Computed values

When an O atom (bonded to 3 In; 3.15 Å from the defect) at an O vacancy (charge +2; the missing O was bonded to 3 In and 1 Ga; nearest metals Ga at 2.0 Å, In at 2.3 Å, In at 2.4 Å, In at 2.9 Å and In at 3.5 Å) in amorphous indium gallium zinc oxide with an atomic ratio of In:Ga:Zn = 10:1:1 is calculated with r2SCAN meta-GGA (remark: such values missed their lab check; a learned potential made the glass; includes a lasting rearrangement of the glass), the ¹⁷O quadrupole coupling C_Q (eQV_zz/h) is 5.38 MHz and the electric field gradient asymmetry parameter is 0.52.
We ran rev-vdW-DF2 on solid Os(cod)(C7H5F3) (C7H5F3 has SMILES FC(F)(F)c1ccccc1) (molecular crystal, space group P212121, 4 formula units per primitive cell, hypothetical packing copied from the Ru analogue) and found that its calculated density is 2.310 g/cc, its shortest of the three unit-cell edge lengths is 8.196 angstrom, its intermediate lattice parameter is 10.980 angstrom and its longest unit-cell edge is 14.204 angstrom.